Computed values

An O atom (bonded to 1 In, 2 Ga and 2 Zn; 3.16 Å from the defect) at interstitial H (charge -1; as a hydroxyl; nearest metals Ga at 2.6 Å, Zn at 2.6 Å, Zn at 2.8 Å, In at 2.9 Å and In at 3.1 Å) in amorphous InGaZnO₄ was studied in LAK on r2SCAN geometries (remark: such values missed their lab check; a learned potential made the glass; metals trap two of the electrons, and in HSE06 such forms are almost never as stable as charge +1), where its nuclear quadrupole coupling constant C_Q of ¹⁷O equals 2.01 MHz.